Computed values

compound & system & functional & remark & solute-induced change in the work of separation per solute atom in the Rice-Wang model, solute on the Al$_{3}$Sc side after fracture (negative = embrittling) [eV] \\
\hline
interstitial F at the Al$_{3}$Sc(111)/O-terminated α-quartz SiO$_{2}$(0001) interface & 1 solute per 0.87 nm², 3:4 surface unit cell match, twist angle 30°, SiO$_{2}$ strain 1.7% and 1.7% & RPBE & the same calculation in r2SCAN missed its lab check; an idealized interface, with no sites tried inside the SiO2; the partner has distorted; a lower structure may exist; on the faces it's nearly two separate defects; the conductor would break within itself first; the fracture surfaces are metastable; the bare oxygen-rich face may have a lower form & -0.14 \\